CN5NbTi5 (P3m1, No. 156) by revTPSS (remark: doubtful: the k-mesh, or the interpolation on it, may be too coarse) => density of states within about 0.4 eV of the Fermi level 0.376 states/eV per atom
Al3As6In4P (R3m, No. 160), neutral aluminum antisite on the arsenic site (site 3 of 6), relative to the pure elements, supercell of 42 atoms by MACE-MPA-0 (machine-learned potential) => formation energy 1.87 eV